Calculated properties

| Formula | Symmetry | System | Theory | Result |
|---|---|---|---|---|
| InGaO2 | - | nanosheet | DFT (PBE) | average distance from each atom to its closest neighbor 2.051 Å; thickness between the outermost atoms 4.242 Å; unit-cell parameter a 3.280 Å; mean distance between the oxygen site and the 3 closest atoms 2.051 Å |
| InFePBr | P4mm | - | rev-vdW-DF2 | atomic volume 21.8 Å^3/atom |